Calculated properties

We ran ωB97X-D3(BJ) on gaseous Cu(acac)(CO) (name: (acetylacetonato)(carbonyl)copper) and found that its Hirshfeld charge q(Cu) is 0.42 e, its acac ligand charge (Hirshfeld) is -0.42 e and its sum of Hirshfeld atomic charges over the CO ligand is 0.00 e.

When the reaction OH* + BuSH → SBu* + H2O (BuSH = butanethiol) on disordered RuO2 on Ru(0001) with an OH density of 3.8 nm⁻² (ruthenium native-oxide model) (1.57 nm² supercell, gas pressure 10 Pa) is calculated with transition-state theory on rev-vdW-DF2//r²SCAN+rVV10 (remark: this method missed its lab check on sticking probabilities; its electronic state is in doubt; one patch of a glass that a learned potential made), the Arrhenius activation energy of the reaction from the adsorbed state at 250 °C is 0.82 eV, the log10 of the forward rate constant from the adsorbed state (s⁻¹) at 250 °C is 5.0, the log10(k_rev/s⁻¹) at 250 °C is 3.2 and the log10 of the reactive sticking coefficient at 250 °C is -0.6.

We ran scalar-relativistic r²SCAN on a neutral Cr atom interacting with a neutral Re atom in vacuum (energetically lowest electronic state obtained) and found that its HOMO energy at 0.7 Å is -3.67 eV, its HOMO energy at 0.8 Å is -3.28 eV, its HOMO energy at 0.9 Å is -3.27 eV, its HOMO energy at 1 Å is -3.32 eV, its HOMO energy at 1.1 Å is -3.31 eV and its HOMO energy at 1.2 Å is -3.24 eV.

We ran rev-vdW-DF2 on the reaction Ti(CH3)Cl* → Ti(CH3)* + Cl* on Si-terminated C54-TiSi2(111) and found that its Ti-Cl separation at the saddle point for the dissociating bond is 3.42 angstrom, its ν‡ (magnitude of the imaginary frequency, fixed slab) is 103 cm^-1, its q_Bader(ads) at the TS is 0.27 e and its zero-point energy contribution to the forward activation barrier is -0.07 eV.

We ran r²SCAN+rVV10 on the reaction Mo(NMe2)4 → Mo(NMe2)3* + NMe2* (Mo(NMe2)4 = tetrakis(dimethylamido)molybdenum) at a full inhibitor layer of acetic acid (bound by AcOH → C2H3O* + O* + ½ H2; 3.9 per nm²) on clean Mo(110) (1.54 nm² supercell) (remark: the inhibitors move aside, over an unknown barrier) and found that its shorter of the two reacting Mo-N distances at the TS is 2.23 angstrom, its d_long(Mo-N) of the reacting pairs at the TS is 2.69 angstrom and its Mo–Mo distance at the reaction center in the transition-state structure is 3.68 angstrom.

We ran DD-PBE0 on the O2 interstitial in melt-quenched amorphous InGaZnO4 (quench rate: 270 K/ps) (at a void-edge site hosting molecular O2 (S = 1) at q = 0, neither O coordinated to a metal) (remark: a learned potential made the glass; not checked against measurements, and a related check on crystals missed; one site in one model) and found that its (0/2-) defect level below the bottom of the conduction band is 1.05 eV, its (0/1-) defect level below the bottom of the conduction band is 1.42 eV and its (1-/2-) defect level below the bottom of the conduction band is 0.67 eV.

When H2_ads → 2 H_ads on Ru(10-15) (C2H5 precoverage = 5.9 nm⁻²) (surface cell area 1.35 nm²) is calculated with optB88-vdW//rev-vdW-DF2 (remark: the same calculation in rev-vdW-DF2 missed its lab check on clean surfaces' barriers; the layer rearranges into a lower form than its reference; the barrier may be too high, as the path starts above the reactants' lowest state; counts from the reactant's rearranged layer; the top may be too high, as its layer is in a higher form than the reactant's; the search may have missed a lower arrangement of the layer), the Ea,rev (from separately adsorbed products) is 1.40 eV.

When a neutral N atom interacting with a neutral Zr atom in vacuum (lowest-energy state found, with respect to the isolated atoms) is calculated with scalar-relativistic ωB97M-V (remark: not checked against measurements), the interaction potential at an internuclear distance of 1 Å is 34.45 eV, the interaction potential at an internuclear distance of 1.1 Å is 16.87 eV, the interaction potential at an internuclear distance of 1.2 Å is 6.555 eV, the interaction potential at an internuclear distance of 1.3 Å is 0.464 eV, the interaction potential at an internuclear distance of 1.4 Å is -3.061 eV and the interaction potential at an internuclear distance of 1.5 Å is -4.945 eV.

When the removal of one surface atom as GeH4(g) on Ge(100) slab with H surface coverage of 7.8 atoms per square nanometre, built from the bare p(2×2) surface with buckled dimers (1.28 nm² surface cell) is calculated with RPBE//r²SCAN+rVV10 (remark: not checked against measurements; a rebuilt layer, which a real surface needn't reach; an upper bound), the E_rem, lowest value among the sites found, any ligands sourced from the surface is 2.36 eV.

When adsorbed ClF3 on clean MgO(100) (adsorbed without dissociation, 0.71/nm²) is calculated with rev-vdW-DF2//r²SCAN+rVV10 (remark: not checked against measurements; at best metastable, as a reacted form is lower in r2SCAN+rVV10), the adsorption energy (negative if bound) is -1.82 eV.

When Ba-doped polar orthorhombic Hf0.25Zr0.75O2 (Pca2₁) with Ba on 6.25% of cation sites and charge-compensating vacancies on 3.12% of O sites (cell and ions relaxed to zero stress, single Zr23Hf7Ba2O62 SQS cell) is calculated with DFT-HSE06 (remark: not checked against measurements), the a is 5.309 angstrom, the b lattice parameter is 5.055 angstrom and the c-axis length is 5.141 angstrom.

We ran scalar-relativistic r²SCAN on a neutral Cl atom interacting with a neutral Ir atom in vacuum (energetically lowest electronic state obtained) and found that its HOMO energy at 0.3 Å is -5.30 eV, its HOMO energy at 0.35 Å is -6.68 eV, its HOMO energy at 0.4 Å is -6.56 eV, its HOMO energy at 0.45 Å is -6.65 eV, its HOMO energy at 0.5 Å is -6.93 eV and its HOMO energy at 0.6 Å is -7.08 eV.

When the reaction O-H* + Hf(NMe2)4 → O-Hf(NMe2)3* + HNMe2 (Hf(NMe2)4 = tetrakis(dimethylamido)hafnium) at a full inhibitor layer of pyridine (bound by pyridine + H* → C5H6N*; 1.4 per nm²) on amorphous TiO2 surface bearing 4.1 OH groups per nm² (1.46 nm² supercell) is calculated with HSE06-D3(BJ)//r²SCAN+rVV10 (remark: not checked against measurements; from a constrained structure, not a true saddle; one patch of a glass that a learned potential made; the reference layer relaxed to a lower form), the apparent barrier (transition state vs. separated reactants) is -1.33 eV, the activation barrier relative to the adsorbed state is 0.52 eV and the ΔETS, inhibited minus uninhibited surface, each at its best site is 1.00 eV.

When Al(Y)–Si(Y) in cubic yttrium sesquioxide (charge -1, C1 symmetry, local vibrational mode: the 4th highest of 5 found about its light atoms, mostly of atoms other than the defect's Si and Al) is calculated with DFT-r2SCAN (remark: the structure may be metastable in r2SCAN; may lie within the host's longitudinal optical band), the squared amplitude of the normalised mass-weighted eigenvector on a nearby O atom (highest value among 3 such atoms) is 0.22, the mode kinetic energy fraction on O at 1.84 Å from the defect's Al is 0.13, the kinetic energy distribution (KED) fraction for the Al atom in the defect is 0.09, the modal KE fraction (nearby O, 2nd highest value of 3) is 0.07, the mode kinetic energy fraction on the 3rd-largest contributor of 3 nearby O atoms is 0.05 and the mode kinetic energy fraction on O at 1.79 Å from the defect's Al is 0.05.

When the aqueous cleavage of the Si-Si bond of SiH(OH)-SiH2 in the ring SiH(OH)(SiH2)3 (a cluster model of amorphous silicon) by F⁻ (3 additional explicit water molecules, 1 M etchant, associative mechanism) is calculated with DLPNO-CCSD(T)/CBS//B3LYP-D4 plus ωB97M-V/SMD solvation (remark: this method missed its lab check), the Gibbs free energy barrier at 25 °C (largest rise from the reactants or any preceding minimum) is 41.9 kJ mol⁻¹ and the log10 of the per-bond transition state theory rate in s⁻¹ at 25 °C in 1 M etchant is 5.4.

When the gas-phase dissociative ionization e⁻ + BCl2(NH3) → BCl2 + NH3⁺ + 2 e⁻ is calculated with PBE0-D3(BJ)//ωB97X-D3(BJ) (remark: not checked against measurements), the thermochemical threshold at 0 K is 11.19 eV.

We ran HSE06+D3(BJ) on a twofold-coordinated O with a dangling bond (bonded to two Hf) near the a-HfO2/monolayer-MoS2 interface (1.2 Å into the amorphous HfO2 from interface 1, Fermi level at the VBM of monolayer MoS2, against H2 molecules) (remark: one site in one model; not checked against measurements) and found that its ΔEf (q = 0) from the H-terminated site is 2.88 eV and its ΔEf (q = -1) from the H-terminated site is 3.31 eV.

When the gas-phase reaction GaEt3(NH3) → GaEt3 + NH3 is calculated with a collision-limit estimate on CCSD(T)//PBE0-D3(BJ) (remark: not checked against measurements), the common logarithm of an upper bound on the high-pressure-limit rate constant in s⁻¹ at 200 °C is 9.5, the common logarithm of an upper bound on the high-pressure-limit rate constant in s⁻¹ at 300 °C is 10.8 and the common logarithm of an upper bound on the high-pressure-limit rate constant in s⁻¹ at 400 °C is 11.6.

When the Cl(Si) defect in elemental silicon (Si) (charge +2, spin 1/2, about C2v symmetry, nucleus: Si with 4 Si at 2.35 to 2.37 Å, 3.54 Å from the atom with the most spin, mean of 4 alike) is calculated with DFT-HSE06, the Voronoi spin population of the atom is 0.011 electrons, the Ns↑ − Ns↓ in the atom's PAW sphere is 0.002 electrons, the p-orbital spin population in the atom's PAW sphere is 0.001 electrons and the integrated d spin density inside the atomic PAW sphere is 0.001 electrons.

We ran r²SCAN ΔSCF on the B(i) defect in monoclinic hafnium(IV) oxide (P21/c, monoclinic) (charge -1, atom: O with 1 B at 1.41 Å and 3 Hf at 2.12 to 2.27 Å, 1.4 Å from the defect) (remark: such values missed their lab check) and found that its O 1s binding energy shift with respect to the corresponding site in the pristine bulk is 1.56 eV, its ΔEB(O 1s) relative to the perfect-crystal O site average is 1.31 eV, its initial-state contribution to the O 1s core-level shift relative to the same site in the perfect crystal is 1.46 eV and its final-state contribution to the O 1s core-level shift relative to the same site in the perfect crystal is 0.10 eV.

When zinc monoxide (ZnO) is calculated with rev-vdW-DF2 (remark: not checked against measurements; has imaginary modes), the ΔfH at T = 298 K, harmonic, referenced to Zn(s) + O2(g) at p(O2) = 1 bar is -1.539 eV atom⁻¹.

We ran harmonic transition-state theory on rev-vdW-DF2 on the reaction cyclo[CH(SiH3)CHCHCHCH]* → cyclo[CH(SiH2)CHCHCHCH]* + H* on Si-terminated MnP-type RhSi(011) (axes b < a < c) (remark: this method missed its lab check on barriers; a pose with a barely broken bond is lower; the barrier may be too low, as DFT didn't follow the whole path; it probably has a faster way to split) and found that its log10 of the forward rate coefficient in s⁻¹ at 200 °C is 12.1, its log10 of the forward rate coefficient in s⁻¹ at 300 °C is 12.3 and its log10 of the forward rate coefficient in s⁻¹ at 400 °C is 12.5.

When a Ga atom (bonded to 6 O; 3.53 Å from the defect) at interstitial H (charge -1; as H on metal; nearest metals Zn at 1.7 Å, Ga at 1.8 Å, In at 2.6 Å, Ga at 3.2 Å and Zn at 3.2 Å) in amorphous In-Ga-Zn oxide (In:Ga:Zn = 3:1:2) is calculated with DFT-r2SCAN (remark: such values missed their lab check; a learned potential made the glass; usually not the lowest form at this charge; the sign means little, as η is near 1), the ⁷¹Ga quadrupolar coupling constant C_Q is 7.0 MHz and the quadrupole asymmetry parameter η is 0.97.

We ran transition-state theory on r²SCAN+rVV10 on the reaction O-HfCl3* + H2Se → O-HfCl2(SeH)* + HCl (co-reactant's ligand exchange; following O-H* + HfCl4 → O-HfCl3* + HCl; the grafted Hf is bonded to one O and one OH of the surface) on hydroxylated α-cristobalite SiO2(101) with 4.9 single silanols per nm² (1.63 nm² surface cell) (remark: this method missed its lab check on barriers; a lower path may exist; the products lie above the transition state) and found that its log10 of the surface reaction rate constant in s⁻¹, starting from the adsorbed state, at 300 °C is 4.5 and its log10 of the surface reaction rate constant in s⁻¹, starting from the adsorbed state, at 400 °C is 5.7.